formula & space group & functional & calculated DD-RSH-CAM E$_g$(min. direct) − E$_g$(fundamental) [eV] \\
\hline
wurtzite ZnS & P63mc & DD-RSH-CAM with spin-orbit coupling & 0.00 \\
Tl$_2$InBr$_3$ & Cmcm & DD-RSH-CAM with spin-orbit coupling & 0.00 \\